Crystal	Symmetry	Method	Remark	E_form [eV/atom]
A15 IrTi3	-	r²SCAN+SOC	-	-0.63
monoclinic Zn3AsBr3	#6	PET-OMAD-S (machine-learned potential)	-	-0.67
Ag4Br3I	I-42m	PET-OMat-S (machine-learned potential)	-	-0.45
rhombohedral Sn2HfSe6	#148	PET-MAD-S 1.6 (machine-learned potential)	doubtful: it includes the strain energy of another functional's geometry	-0.75
rhombohedral ZrIn3Y3Te8	#166	DFT (LDA)	doubtful: it includes the strain energy of another functional's geometry	-0.90
CsIrTe2	P-3m1	r²SCAN+D3(BJ)-ATM	-	-0.64
cubic Cu3Mo	#221	DFT-HSE06	not the ground state; doubtful	0.55
cubic Rb2SCl6	#225	r²SCAN+SOC	-	-1.20
tetragonal Al2ZnCu3	#123	DFT-HSE06	-	-0.19
rhombohedral RuNaF6	#148	DFT-r2SCAN	-	-2.33
tetragonal AlAg2Pd2	#139	WC	-	-0.50
orthorhombic Ta2ZrC2	#71	SCAN+rVV10	-	-0.75
hexagonal AuTi6As2	#189	DFT-r2SCAN	-	-0.70
IrAl2	Fm-3m	RPA@r²SCAN	-	-0.71
hexagonal SnV4B2Se	#187	MS2	doubtful: it includes the strain energy of another functional's geometry	-0.42
cubic AuPtY2	#225	RPA@r²SCAN	-	-1.05